Computed values

We ran ωB97M-V/SMD//B3LYP-D4 with no outer waters on [Zr(C<sub>3</sub>H<sub>2</sub>O<sub>4</sub>)<sub>2</sub>(H<sub>2</sub>O)<sub>4</sub>] in water (square antiprismatic, singlet, ligand bound by 4 carboxyl O; ligand, in any protonation state: malonate) and found that its intrinsic atomic orbital charge on Zr is 1.76 e, its mean intrinsic atomic orbital charge per malonate ligand is -1.26 e, its mean intrinsic atomic orbital charge per water ligand is 0.19 e and its intrinsic atomic orbital charge on the most positive H is 0.441 e.
When aqueous [ZrF2(OH)2(H2O)2] (distorted octahedral, singlet) is calculated with ωB97M-V/SMD//B3LYP-D4 with no outer waters, the intrinsic atomic orbital charge on Zr is 1.79 e, the mean intrinsic atomic orbital charge per F ligand is -0.61 e, the mean intrinsic atomic orbital charge per water ligand is 0.17 e, the mean intrinsic atomic orbital charge per hydroxide ligand is -0.45 e and the intrinsic atomic orbital charge on the most positive H is 0.438 e.